Calculated properties

With r2SCAN+rVV10, we obtain for Bi6In2Ba5 (Pbam) a D(EF) with spin-orbit interaction of 0.07 per eV per atom. Calculations on Sc3SbS (C2/c) with r2SCAN yield a D(EF) with spin-orbit interaction of 0.72 per eV per atom. Calculations on Pd3MnTe8 (C2/m) with r2SCAN+rVV10 yield a D(EF) with spin-orbit interaction of 0.49 per eV per atom. With r2SCAN, we obtain for Cu2PtCa2 (Immm) a D(EF) with spin-orbit interaction of 0.47 per eV per atom and a cohesive energy Ec including the spin-orbit interaction of 3.88 eV atom⁻¹. With r2SCAN, we obtain for Gd2RuOsP2O2 (P-4m2) a D(EF) with spin-orbit interaction of 0.21 per eV per atom. With r2SCAN, we obtain for Ga3FeHf2 (P6_3/mmc) a D(EF) with spin-orbit interaction of 0.46 per eV per atom. With r2SCAN, we obtain for SnAuCa (Pnma) a D(EF) with spin-orbit interaction of 0.29 per eV per atom. With r2SCAN, we obtain for Ta3GeN (Cmcm) a D(EF) with spin-orbit interaction of 0.36 per eV per atom. With r2SCAN, we obtain for ZrPu3Pa2N6 (C2/m) a D(EF) with spin-orbit interaction of 0.44 per eV per atom. With r2SCAN, we obtain for UCoB4 (Pbam) a D(EF) with spin-orbit interaction of 0.44 per eV per atom. Calculations on Ta4GeC2 (Cmcm) with r2SCAN yield a D(EF) with spin-orbit interaction of 0.34 per eV per atom. Calculations on LaSn2Bi (P4/mmm) with r2SCAN+rVV10 yield a D(EF) with spin-orbit interaction of 0.63 per eV per atom. With r2SCAN, we obtain for Pu3RhNa3S8 (R-3m) a D(EF) with spin-orbit interaction of 0.59 per eV per atom. Calculations on Au5PtSr6 (Cmmm) with r2SCAN yield a D(EF) with spin-orbit interaction of 0.61 per eV per atom. Calculations on Au7Zn2 (P-3m1) with r2SCAN yield a D(EF) with spin-orbit interaction of 0.29 per eV per atom. With r2SCAN, we obtain for Sn4In2Ir4Ba (I-42m) a D(EF) with spin-orbit interaction of 0.03 per eV per atom.